r2SCAN molecular dynamics run on clean (110) surface of tungsten, one impact of a neutral 25 eV Xe atom, normal incidence, impact parameter 0.87 Å to a topmost W and 0.84 Å to a second W 2.1 Å below the top, T = 0 K (remark: one trajectory, not a mean) finished: max. Xe depth relative to the highest host atom (positive below, negative above) = -1.29 Å, projectile–W d_min over the whole run = 1.88 Å, maximum recoil energy of any W target atom = 11.92 eV